We ran DFT-PBEsol on a single In adatom on the Pd(111) surface (remark: the same calculation in r2SCAN+rVV10 missed its lab check on metal adatoms) and found that its adsorption energy from the free atom (negative if bound) is -4.086 eV. When a substitutional Ti impurity at the Zn site (Ti<sub>Zn</sub>) in ordered Mg<sub>0.25</sub>Zn<sub>0.75</sub>Se in P-43m, no. 215 (alloy with ordered site occupancies) is calculated with DD-RSH-CAM (remark: this method missed its lab check on levels), the zero phonon line (hole capture at charge 0) is 1.77 eV, the relaxation energy (hole capture at charge 0) is 0.39 eV, the mean phonon energy (hole capture at charge 0) is 27 meV, the lower bound on the Huang Rhys factor (hole capture at charge 0) is 14.6, the classical barrier to nonradiative capture (hole capture at charge 0) is 1.20 eV and the emission peak if radiative (hole capture at charge 0) is 1.38 eV. We ran DFT-r2SCAN on O interstitial near the amorphous HfO<sub>2</sub>/amorphous InGaZnO<sub>4</sub> interface (z = 4.5 Å into a-InGaZnO<sub>4</sub> (z = 0 at interface 2), nearest bonded atoms 2 O at q = +2, 1 In and 2 Zn at q = -2, ε<sub>F</sub> = ε<sub>VBM</sub> of a-InGaZnO<sub>4</sub>, μ set by molecular O<sub>2</sub>) (remark: one site in one model; not checked against measurements) and found that its formation energy (charge 0) is 1.26 eV. When Si-O scission by HF<sub>2</sub>⁻(aq) in SiF<sub>3</sub>-OGa(OH)<sub>2</sub>(H<sub>2</sub>O) (Ga silicate cluster) (associative pathway, 3 additional explicit waters, etchant concentration 1 mol/L) is calculated with r²SCAN-D4/SMD//B3LYP-D4 (remark: this method missed its lab check; includes the metal's uptake of water; the metal may hold too few waters; forms with a further bridge, which can be much lower, were left out), the Gibbs energy of the fourth intermediate relative to the separated reactants (adduct, 25 °C) is -31.2 kJ/mol, the Gibbs energy of the fifth transition state relative to the separated reactants (Si-O breaks, 25 °C) is -23.9 kJ/mol and the Gibbs energy of the product complex relative to the separated reactants (25 °C) is -32.4 kJ/mol. We ran B2GP-PLYP-D3(BJ)//ωB97X-D3(BJ) on the electron-impact appearance of WOCl<sub>4</sub>⁺ from gaseous WOCl<sub>4</sub>(py), with neutral py and 2 e⁻ as co-products (py: pyridine) (remark: not checked against measurements) and found that its thermochemical threshold energy at 0 K is 11.49 eV. When an O vacancy near the nitrided SiO<sub>2</sub>/4H-SiC interface (polar faces) (0.6 Å into the amorphous SiO2 from interface 2, the C face, (000-1), of 4H-SiC against nitrided SiO2, total charge +1, reaction: among the atoms of Si-H-C, a step that breaks C-H and forms C-Si and O-H) is calculated with DFT-HSE06 (remark: one path at one site in one model; a more direct path may be much lower; not checked against measurements), the forward barrier is 1.30 eV. We ran r²SCAN with semicore states on an O atom (bonded to 4 In at 2.13 to 2.29 Å) (the lower in coupling of 2 such) in amorphous In2O3 (defect-free, quenched sample 7) (remark: such values missed their lab check; a learned potential made the glass) and found that its quadrupole coupling C_Q of ¹⁷O is -1.98 MHz. When a single layer of SnS-type SnGeSeTe with Ge and Se in the upper sublayer and Sn and Te in the lower sublayer (lowest form kept from a search in a 2×2 cell, on the polar form's lattice, space group Cmm2) is calculated with r²SCAN+rVV10 (remark: not checked against measurements; only roughly relaxed, and may have returned to the polar or another known form), the magnitude of the electrostatic potential step across it is 0.31 V and the thickness between its outer atomic planes is 2.73 Å. When a Zn atom (bonded to 4 O; 3.02 Å from the defect) at interstitial H (charge -1; as a hydroxyl; nearest metals Ga at 2.3 Å, In at 2.8 Å, In at 2.8 Å, In at 2.9 Å and Ga at 2.9 Å) in amorphous In-Ga-Zn oxide (In:Ga:Zn = 2:3:1) is calculated with LAK on r²SCAN geometries (remark: such values missed their lab check; a learned potential made the glass; metals trap two of the electrons, and in HSE06 such forms are almost never as stable as charge +1; includes a lasting rearrangement of the glass; the sign means little, as η is near 1), the quadrupole coupling C_Q of ⁶⁷Zn is 7.0 MHz. We ran DFT-r2SCAN on interstitial Ag in alpha-Al2O3 in R-3c (net spin 2 μB at charge +3 and 1 μB at charge +2) (remark: the same atoms are lower as another defect; such values missed their lab check) and found that its relaxation energy (charge +3, from the geometry of charge +2) is 1.01 eV, its Huang Rhys factor (charge +3, from the geometry of charge +2) is 14, its effective phonon energy (charge +3, along the +3/+2 configuration coordinate) is 59 meV, its relaxation energy (charge +2, from the geometry of charge +3) is 1.14 eV, its Huang Rhys factor (charge +2, from the geometry of charge +3) is 16 and its effective phonon energy (charge +2, along the +3/+2 configuration coordinate) is 62 meV. When Zn_4 on tetragonal W<sub>2</sub>N (β-Mo<sub>2</sub>N type), clean (001) surface (most stable configuration found, no reaction with the surface) is calculated with DFT-PBEsol (remark: the same calculation in r2SCAN+rVV10 missed its lab check; the surface is metastable, as it has a lower form), the binding energy per atom against isolated adatoms (positive if bound) is 0.02 eV, the energy to detach one atom as an isolated adatom is 0.31 eV, the energy per atom relative to the bulk metal is -0.45 eV, the binding energy per atom against free atoms (positive if bound) is 2.03 eV and the energy to split into adsorbed clusters of 2 and 2 atoms is 1.24 eV. When Ga on Al's site next to a vacancy of N in wurtzite AlN in P63mc (charge +2, spin 1/2, about Cs symmetry, nucleus: Al with 4 N at 1.87 to 1.91 Å, 3.02 Å from the atom with the most spin, mean of 2 alike) is calculated with DFT-HSE06 (remark: the sign means little, as η is near 1), the quadrupole coupling eQVzz/h of ²⁷Al is 2.65 MHz and the field-gradient asymmetry η is 0.96. When the band of the antisymmetric La-O stretch of O bonded to three La (one mode per cell) on fluorinated hexagonal La2O3(0001), with 15.0 F per nm² (1.2 nm² surface cell) is calculated with DFT-PBEsol (remark: one of several forms of this termination), the mean length of the stretching bonds is 2.320 Å. We ran transition-state theory on HSE06-D3(BJ)//r²SCAN+rVV10 on the reaction GeH4(g) → GeH3* + H* (dissociative adsorption; GeH3 goes to the In rest atom and H to the In adatom) at an adatom and the nearest rest atom (bare In and bare In) on clean InN(0001) with a 2×2 In-adatom reconstruction (1.30 nm² supercell) (remark: r2SCAN+rVV10 missed its lab check on barriers; the path was followed in a higher electronic state) and found that its log10 of the rate of crossing the barrier in s⁻¹ (from the gas at 1 Torr, per free site, 400 °C) is 3.0, its log10 of the rate of crossing the barrier in s⁻¹ (from the gas at 1 Torr, per free site, 550 °C) is 3.2 and its log10 of the rate of crossing the barrier in s⁻¹ (from the gas at 1 Torr, per free site, 700 °C) is 3.4. When Zr(C<sub>2</sub>H<sub>5</sub>)Br<sub>3</sub>* → Zr(C<sub>2</sub>H<sub>4</sub>)Br<sub>3</sub>* + H* on the Al-terminated D0₂₃ ZrAl<sub>3</sub>(110) surface is calculated with optB88-vdW//rev-vdW-DF2 (remark: the same calculation in rev-vdW-DF2 missed its lab check; the barrier may be too low, as DFT didn't follow the whole path), the activation barrier from the adsorbed reactant is 0.72 eV. When an O atom (bonded to 2 Si at 1.61 to 1.62 Å with an angle of 141°; 2.0 Å from the defect's centre; 1.8 Å into the amorphous SiO2 from the interface) at a Si dangling bond (backed by two O and one Si) with added F (charge 0; 1.7 Å into the amorphous SiO2 from the interface) in a stack of SiO2 on Si(110) is calculated with PBEsol ΔSCF on HSE06 geometries (remark: atoms' shifts narrowly missed their lab check; one small model of the interface), the core-level O 1s binding-energy shift (relative to the mean line inside the amorphous SiO2 without the defect) is -0.44 eV, the initial-state part of the O 1s shift (relative to the mean line inside the amorphous SiO2 without the defect) is 0.12 eV and the final-state (screening) part of the O 1s shift (relative to the mean line inside the amorphous SiO2 without the defect) is -0.56 eV. When the reaction Cu(hfac)2(g) + N2H4(g) → Cu(s) + 2 Hhfac(g) + NHNH(g) (Hhfac: hexafluoroacetylacetone (enol), hfac: hexafluoroacetylacetonate) is calculated with rev-vdW-DF2 (remark: this method missed its lab check, putting depositions too far uphill), the electronic reaction energy is 0.30 eV, the reaction free energy with each gas at 1 bar (200 °C) is -0.73 eV, the reaction free energy with each gas at 1 bar (300 °C) is -0.92 eV and the reaction free energy with each gas at 1 bar (400 °C) is -1.10 eV. We ran LAK on r²SCAN geometries on an In atom (bonded to 5 O; 2.82 Å from the defect) at an O vacancy with one H 2.8 Å away (charge -1; as H on metal; the missing O was bonded to 3 In; the metals nearest to the vacant site are In at 1.5 Å, In at 1.9 Å, In at 2.3 Å, In at 2.8 Å and In at 3.4 Å) in amorphous In-Zn oxide (In:Zn = 5:1) (remark: such values missed their lab check, which had only other elements; a learned potential made the glass; metals trap two of the electrons, and in HSE06 such forms are almost never as stable as charge +1) and found that its quadrupole coupling C_Q of ¹¹⁵In is 226 MHz. We ran r²SCAN+rVV10 on rescaled rev-vdW-DF2 geometries on one Mg atom replacing one Si atom 5.3 Å under the Si-terminated (021) face of ZrSi<sub>2</sub> (lattice constants c < a < b) (remark: the same calculation in rev-vdW-DF2 missed its lab check on pure metals) and found that its substitution energy (Mg taken from solid Mg, Si returned to solid Si) is 1.28 eV. When an O atom (bonded to 2 Ga and 1 Zn; 3.41 Å from the defect) at an O vacancy holding two H (charge 0; as two H on metals; the missing O was bonded to 2 Ga and 1 Zn; nearest metals Ga at 1.8 Å, Zn at 2.0 Å, Zn at 3.0 Å, Zn at 3.1 Å and Ga at 3.2 Å) in amorphous Ga-Zn oxide (Ga:Zn = 1:1) is calculated with LAK on r²SCAN geometries (remark: such values missed their lab check; a learned potential made the glass; includes a lasting rearrangement of the glass), the quadrupole coupling C_Q of ¹⁷O is 3.72 MHz. We ran DFT-HSE06 on O interstitial near the amorphous Hf<sub>0.5</sub>Zr<sub>0.5</sub>O<sub>2</sub>/amorphous SiO<sub>2</sub> interface (host a-Hf<sub>0.5</sub>Zr<sub>0.5</sub>O<sub>2</sub>, depth from interface 1: 1.2 Å, bonded neighbors: 3 Zr at q = +1, 3 Zr at q = -2) (remark: one site in one model; a metastable level; includes a wider rearrangement of the stack; the defect moves or rebonds away from this site; this method missed its lab check) and found that its transition level above valence band of amorphous Hf0.5Zr0.5O2 (-1/-2) is 1.28 eV, its transition level below conduction band of amorphous Hf0.5Zr0.5O2 (-1/-2) is 4.03 eV, its transition level above valence band of amorphous SiO2 (-1/-2) is 2.04 eV and its transition level below conduction band of amorphous SiO2 (-1/-2) is 5.43 eV. When the reaction Ca* + SiF4(g) → [1 Si in Ca's place, with 2 F adsorbed]* + CaF2(g) at a top Ca atom (originally bonded to 5 O) on bare CaO(100) (1.37 nm² cell) is calculated with ωB97M-V//r²SCAN+rVV10 (remark: not checked against measurements), the reaction energy of the conversion is 0.46 eV. When a substitutional La impurity at the Ta site (La<sub>Ta</sub>) in Ta<sub>4</sub>N<sub>3</sub> in I4/mmm, no. 139 (rocksalt superstructure with ordered vacancies, minimum over the inequivalent sites) is calculated with DFT-r2SCAN (remark: not checked against measurements; the ideal crystal is unstable in this method), the solution energy (against bulk La and bulk Ta) is 1.53 eV. When the gas-phase protolysis Ti(N(CH3)2)4 + CH3CH(CH3)OH → Ti(CH3CH(CH3)O)(N(CH3)2)3 + HN(CH3)2 is calculated with PBE0-D3(BJ)//ωB97X-D3(BJ) (remark: the same calculation in ωB97M-V missed its lab check on transition metals' reaction enthalpies), the reaction enthalpy at 298 K is -64.2 kJ/mol. We ran PBE0-D3(BJ) on r²SCAN+rVV10 geometries on the reaction Si-O + H2 → Si-H + H-O of one molecule with one Si-O bond in amorphous ZrSiO4 (at one 1.65 Å bond picked as typical, with the attacked Si bonded to 4 O, and the leaving O to 1 Si and 2 Zr at angles of 98° and 139° to the bond) (remark: barely checked against measurements; a learned potential made the glass; probably about 0.2 eV too low, to judge by coupled cluster on molecules; the search is unsure in glasses with a metal; includes the molecule's move from another atom, where it may react more easily; the attacked bond doesn't fully break) and found that its activation barrier (from the molecule's lowest state beside the bond) is 2.42 eV. When SiH<sub>3</sub>N(CH<sub>3</sub>)<sub>2</sub>(ads) → SiH<sub>2</sub>N(CH<sub>3</sub>)<sub>2</sub>(ads) + H(ads) on TiSi<sub>2</sub>(111) (C54 phase, Si termination, Br precoverage 8.8 nm⁻²) (supercell area of 1.36 nm²) is calculated with optB88-vdW//rev-vdW-DF2 (remark: the same calculation in rev-vdW-DF2 missed its lab check on clean surfaces' barriers; the surface itself rearranges; an adsorbed state may be short-lived; it may split as it lands; the layer has a lower arrangement that the search missed; the search may have missed a lower arrangement of the layer; may include a further rebuilding of the surface; the layer is metastable), the activation barrier from the adsorbed reactant is 1.48 eV. We ran DFT-r2SCAN on an O atom (bonded to 3 Ga; 2.89 Å from the defect) at interstitial H (charge +1; as a hydroxyl; nearest metals Ga at 2.4 Å, Ga at 2.4 Å, Ga at 2.8 Å, Zn at 2.9 Å and Ga at 3.0 Å) in amorphous Ga-Zn oxide (Ga:Zn = 5:1) (remark: not checked against measurements; a learned potential made the glass; without the cell's charged background, about 0.2 eV higher per unit of positive charge; with the core hole its sign may differ) and found that its initial-state O 1s binding-energy shift (relative to its element's mean in the defect-free film) is 0.41 eV and its initial-state O 1s binding-energy shift (relative to the same atom without the defect) is 0.08 eV. We ran ωB97M-V//ωB97X-D3(BJ) on the gas-phase fragmentation [W(CO)<sub>5</sub>(PH<sub>3</sub>)]⁻ (weakly associated fragments) → [W(CO)<sub>5</sub>]⁻ + PH<sub>3</sub> (remark: not checked against measurements) and found that its dissociation energy at 0 K is 0.11 eV. When the recoil ejection of Br from the surface of initially clean Al(110) with 17.8 Br atoms added per nm² (kick along the outward normal to the Br atom, which has 1 Br-Al bond to the surface and is outermost, 0.90 nm² cell at 0 K, one trajectory after a recoil of 5.424 eV, the departing fragment being the kicked atoms with any ligands that hung on them, less any that have broken away) is calculated with r²SCAN molecular dynamics, the magnetic moment within the departing fragment's atomic spheres (at 15.4 fs) is 0.00 μB, the magnetic moment within the departing fragment's atomic spheres (at 32.02 fs) is 0.00 μB, the magnetic moment within the departing fragment's atomic spheres (at 47.72 fs) is 0.00 μB, the magnetic moment within the departing fragment's atomic spheres (at 69.84 fs) is 0.05 μB, the magnetic moment within the departing fragment's atomic spheres (at 99.27 fs) is 0.14 μB and the magnetic moment within the departing fragment's atomic spheres (at 141.59 fs) is 0.07 μB. We ran r²SCAN+rVV10 on r²SCAN geometries on W_i in amorphous Zr<sub>2</sub>Al<sub>2</sub>O<sub>7</sub> (total charge +1, E<sub>F</sub> halfway between the band edges, sample mean over cells with the metal at each cell's lowest-energy site) (remark: not checked against measurements; a learned potential made the glass) and found that its solution energy (against bulk W) is 3.27 eV and its solution energy (against a free W atom) is -5.08 eV. We ran HSE06//r²SCAN+rVV10 on a lone Cu adatom on an octahedrally coordinated (1T) HfSe<sub>2</sub> monolayer (remark: the same calculation in r2SCAN+rVV10 missed its lab check on barriers; the program warned about an electronic state; may depend on the cell and k-mesh) and found that its hopping diffusion barrier in the easiest direction is 0.449 eV. When HfSi2 in Cmcm (C49 structure, axes c < a < b) is calculated with DFT-r2SCAN, the lattice constant a is 3.656 Å, the lattice constant b is 14.596 Å and the lattice constant c is 3.642 Å.